1. an extra O atom in amorphous TiB2, mean over cells, at the most stable site: DFT-r2SCAN (remark: a most stable site has a host atom moved to another place, and a lower one may have been missed; a learned potential made the glass) dNN of O 1.78 Å, coordination number of O 4.3
2. an extra O atom in amorphous Ni60Nb40, mean over cells, at the highest saddle of the easiest endless path: DFT-r2SCAN (remark: a learned potential made the glass) dNN of O 1.94 Å, coordination number of O 5.3